Task: estimate the HSE06@PBE result for HfZrO4 (P21/c).
Answer: computed band gap 5.69 eV

Q: What does PBE give for NbGaC2 (P63mc, no. 186) (+3% (11-20) biaxial strain, out-of-plane dimension fixed)?
A: The computed band gap is 0.33 eV.

Task: estimate the PBE result for Al2Fe3Mo3C2 (P-4m2, no. 115) (pressure: 4 GPa).
Answer: computed band gap 0.00 eV

Task: estimate the PBEsol result for ordered GeSe0.5Te0.5 (Cm, no. 8) ([100], [010] shear strain component = +2.4%) (remark: doubtful: a label or description may not fit the structure that was computed).
Answer: computed band gap 0.23 eV

Q: What does WC give for CaAgAs (P63/mmc) (+3% uniaxial strain along [11-20])?
A: The computed band gap is 0.00 eV.

Q: What does PBE+D3 give for anti-K2NiF4-type Ca4As2O (uniaxial strain ∥ [001]: +1%)?
A: The computed band gap is 1.25 eV.

Task: estimate the r2SCAN result for PaYO4 (I41/amd, no. 141) (biaxially strained by +3% in the (001) plane).
Answer: computed band gap 2.97 eV

Q: What does HSE06@PBE give for ordered Sr0.5Ca0.5ZrO3 (P4/mmm, no. 123)?
A: The computed band gap is 5.18 eV.

Q: What does HSE06@PBE give for ordered In0.5Al0.5GaO3 (Cm, no. 8)?
A: The computed band gap is 3.96 eV.

Task: estimate the LDA result for Co3Ag (P-6m2) (on the lattice of Co3Pd).
Answer: computed band gap 0.00 eV

Q: What does GLLB-SC give for ordered In0.75Al0.25P0.5As0.5 (Pmm2, no. 25) (biaxially strained by +1.5% in the (001) plane)?
A: The computed band gap is 1.01 eV.

Task: estimate the PBE result for a sheet of WVS2Se2 (on the lattice of WMoS2Se2).
Answer: computed band gap 0.00 eV